formula  symmetry  case  method  remark  specific surface energy [J/m^2]
(101)-oriented Sr3CaB8O16 surface  P2  -  r2SCAN  -  0.7
(11-20)-oriented ScGaS3 surface  P6_1  -  r2SCAN  -  0.5
(100)-oriented Nb2CoB2 surface  P4/mbm  -  r2SCAN  -  3.3
Pb2Te7O16  C2  (20-1) surface  r2SCAN  -  0.2
(001)-oriented Re5Al3 surface  P4/mmm  -  r2SCAN  -  2.4
(10-11)-oriented LiGaGeSi4As2 surface  P3m1  -  r²SCAN+rVV10  -  1.1
(001)-oriented Ni3Si2 surface  P2_1/m  without spin polarization  r2SCAN  -  1.9
(21-32)-oriented Na2O2 surface  P-62m  -  r2SCAN  may be polar  0.8